Formula & Space group & Case & Functional & Remark & Result \\
\hline
zinc-blende AsIn & - & Te incorporated on the In sublattice (Te(In)), 1 in every 16 substituted & DFT-r2SCAN & doubtful & energy of substitution 3.0 eV \\
potassium indium gallium telluride (K2InGaTe4) & I-4, tetragonal & - & DFT-PBEsol & - & hole effective mass (harmonic mean over directions) 0.400 m0; highest Γ-point phonon frequency of the simulation cell 214.2 cm⁻¹ \\
intermetallic PdAu12Ag3 & P4/mmm, tetragonal & neutral antisite Ag on the Au sublattice (Ag(Au)) (site 4 of 5), 32-atom simulation cell, with respect to the elemental phases & AM05 & doubtful: it includes the strain energy of another functional's geometry & E_f -0.1 eV \\
Fe4CoNi3B4 & Amm2 & - & MACE-MPA-0 (machine-learned potential) & - & isotropic aggregate V_S 3.924 km s⁻¹; Debye temperature Θ_D from the average sound velocity 628.1 K \\
As5Mo4P3 & Cm, monoclinic & Se incorporated on the As sublattice (Se(As)) (site 3 of 5), 1 in every 15 substituted & DFT-r2SCAN & - & DOS within ~0.4 eV of E_F 0.350 states/eV per atom \\
Na2SbScSe4 & P2/m, monoclinic & - & DFT-PBEsol & - & B_0 43 GPa \\
IrPTe & P21/c, monoclinic & (001) facet, t_film = 9.1 Å & DFT-HSE06 & - & calculated E_g^dir 0.522 eV \\
Cs3TlK4S4 & Pm & - & DFT-r2SCAN & doubtful: the cell and its end members may not have kept one structure & enthalpy of mixing ΔH_mix from the Pnma end members CsKS and TlKS 22.17 meV/atom \\
intermetallic RhCu4Al5 & - & (110)-oriented film, parent-cubic {310} orientation, thickness of about 9 Å, with replacement of the outermost copper by silver & WC & - & calculated E_gap 0.0 eV \\
Co4CuFePdPt5 & Pm, monoclinic & - & PBEsol+DMFT & - & calculated E_gap 0.0 eV \\
Ge3Si3Ta2Ti & C2, monoclinic & (001) facet, t_film = 20.0 Å & DFT-PBEsol & - & DOS within ~0.2 eV of E_F 0.500 states/eV per atom \\
strontium bismuth oxide (SrBi2O6) & P-31m, trigonal & neutral interstitial H (H(i)), 27-atom simulation cell, with respect to the elemental phases & rSCAN & doubtful: it includes the strain energy of another functional's geometry & E_f -0.8 eV \\
intermetallic Zr3ScFeCo3 & C2/c, monoclinic & - & DFT-PBEsol & doubtful: it relaxed to a cell whose proportions differ from the given one's by over 8% & DOS within ~0.4 eV of E_F 0.760 states/eV per atom; spin polarisation in the vicinity of the Fermi level 12.04 %; largest single-site spin moment (m_max) 0.807 Bohr magnetons; enthalpy of mixing ΔH_mix from the I4/mmm end members Sc4FeCo3 and Zr4FeCo3 -18.04 meV/atom \\
D022 Al3V & - & As incorporated on the vanadium sublattice (As(V)), 1 in every 9 substituted & rev-vdW-DF2 & doubtful: it includes the strain energy of another functional's geometry & energy of substitution 2.9 eV \\
barium nickel oxide (Ba2NiO4) & I4/mmm, tetragonal & - & OFR2 & - & DOS within ~0.4 eV of E_F 1.069 states/eV per atom \\
silver zinc indium sulfide (AgZnInS3) & P1, triclinic & - & PET-OMAD-S (machine-learned potential) & - & atomic volume 22 Å3/atom \\
intermetallic Y2Cu2Ga & Cmmm, orthorhombic & (100) facet, t_film = 8.1 Å & SG4 & - & DOS within ~0.2 eV of E_F 0.840 states/eV per atom \\
O3-CoO2 & - & - & PBEsol+SOC & - & DOS within ~0.2 eV of E_F 0.813 states/eV per atom; largest single-site spin moment (m_max) 0.649 Bohr magnetons; maximum on-site orbital magnetic moment (absolute value) 0.051 Bohr magnetons \\
CHfSZr & R3m, rhombohedral & - & r²SCAN+rVV10 & - & DOS within ~0.2 eV of E_F 0.094 states/eV per atom \\
La4PdZn & P4/mcc & - & DFT-PBEsol & - & a-axis length 7.395 Å; c-axis lattice parameter 6.041 Å \\
intermetallic TaNbRu4Rh2 & P4/mmm, tetragonal & W incorporated on the Nb sublattice (W(Nb)), 1 in every 4 substituted & SevenNet-0 (machine-learned potential) & - & energy of substitution 0.5 eV \\
Ca2PtAu & P21/m & (010) surface, 8.8 Å film & DFT-r2SCAN & - & ⟨d_NN⟩ 2.852 Å; slab thickness between the outermost nuclei 6.586 Å; minimum nearest-neighbour distance 2.781 Å \\
Al2As2Ga7InSb8 & Pm, monoclinic & - & PET-OMat-S+D3(BJ) (machine-learned potential) & - & longitudinal wave velocity of the polycrystalline aggregate 4.097 km s⁻¹; isotropic aggregate V_S 2.297 km s⁻¹; Debye temperature Θ_D from the average sound velocity 249.8 K \\
C3Si2Ta & Cmc21, orthorhombic & - & DFT-HSE06 & doubtful: it includes the strain energy of another functional's geometry & E_f 0.0 eV atom⁻¹ \\
LaYRhCu & F-43m & - & PET-OMAD-S (machine-learned potential) & - & longitudinal wave velocity of the polycrystalline aggregate 3.740 km s⁻¹; isotropic aggregate V_S 1.587 km s⁻¹; Debye temperature Θ_D from the average sound velocity 193.1 K \\
intermetallic NbPd2Al3 & P4/mmm, tetragonal & - & DFT-r2SCAN & - & a-axis length 2.961 Å; c-axis lattice parameter 10.27 Å; ρ_calc 7.129 g cm⁻³; ⟨d_NN⟩ 2.660 Å; minimum nearest-neighbour distance 2.613 Å \\
Cd2HgSeTe2 & Cm, monoclinic & - & DFT-r2SCAN & - & E_f -0.5 eV atom⁻¹ \\
intermetallic AgCu3Al2 & P3m1, trigonal & (11-20) facet, t_film = 4.1 Å & DFT-PBEsol & - & work function 4.5 eV \\
intermetallic VW8Mo4 & R-3m, rhombohedral & (10-11) facet, t_film = 11.4 Å & DFT-r2SCAN & - & DOS within ~0.2 eV of E_F 0.663 states/eV per atom \\
intermetallic Ir5ZnAl4 & P4/mmm, tetragonal & - & DFT-HSE06 & doubtful: it includes the strain energy of another functional's geometry & E_f -1.0 eV atom⁻¹ \\
CaLa2ZrO6 & R-3 & (11-20) surface, 8.9 Å film & DFT-HSE06 & - & electron affinity 1.4 eV \\
intermetallic Zr2IrCo & Cmcm, orthorhombic & - & DFT-PBEsol & - & E_f -0.6 eV atom⁻¹ \\